Compound & Case & Functional & Remark & Result \\
\hline
Ce-substituted Hf$_{0.5}$Zr$_{0.5}$O$_2$ with the tetragonal P42/nmc structure and an Ce cation fraction of 6.25% & Hf$_{15}$Zr$_{15}$Ce$_2$O$_{64}$ SQS supercell, one configuration, matched to the polar phase's (111) plane at +1% biaxial strain, own lowest-energy orientation & r²SCAN+rVV10 & - & mean Born effective charge of Ce 5.38 e; mean Born effective charge of Hf 5.33 e; mean Born effective charge of Zr 5.41 e; mean Born effective charge of O -2.69 e \\
amorphous HfO2 with 6.7 OH per nm² & reaction O-H* + HfCp(OMe)3 → O-Hf(OMe)3* + CpH (HfCp(OMe)3 = (cyclopentadienyl)trimethoxohafnium), 1.19 nm² cell & rev-vdW-DF2//r²SCAN+rVV10 & not checked against measurements; one patch of a glass that a learned potential made & reaction energy (from the separated reactants to the adsorbed products) -1.72 eV; reaction energy (from the separated reactants to the separated products) -1.36 eV; reaction energy (from the separated reactants to the separated products, with the surface annealed) -1.52 eV; desorption energy of the gaseous product 0.36 eV \\